compound  case  method  remark  relative energy of the initial state (zero: separated neutral site and NH3 gas molecule) [eV]  E_TS − E(site⁰) − E(NH3, gas) [eV]  relative energy of the final state (zero: separated neutral site and NH3 gas molecule) [eV]
O vacancy adjacent to the Si(001)/SiO2 interface in model 3  0.1 Å into the amorphous SiO2 from interface 1, total charge 0, reaction: Si-Si + NH3 → Si-NH2 + H-Si  RPBE  one path at one site in one model; the bonds that change differ from those named; not checked against measurements  0.97  2.87  0.94